r²SCAN+rVV10 predicts that a perovskite SrHfO3 supercell of 8 formula units with 2 O replaced by N and another 1 O removed (lowest-energy configuration found, zero stress, space group P1) (remark: not checked against measurements) has a VBM N fraction of 0.50, a VBM O fraction of 0.35, a VBM Hf fraction of 0.07, a VBM Sr fraction of 0.07, a proportion of the conduction band edge derived from hafnium states of 0.50 and a proportion of the conduction band edge derived from strontium states of 0.21.
r²SCAN+rVV10 predicts that perovskite-phase SrHfO3 with 1 nitrogen and 1 fluorine co-substituted for oxygen in every 8 formula units (lowest-energy configuration found, zero stress, space group P1) (remark: not checked against measurements) has a VBM N fraction of 0.48, a VBM O fraction of 0.36, a VBM Hf fraction of 0.09, a VBM Sr fraction of 0.06, a proportion of the conduction band edge derived from hafnium states of 0.83 and a proportion of the conduction band edge derived from strontium states of 0.11.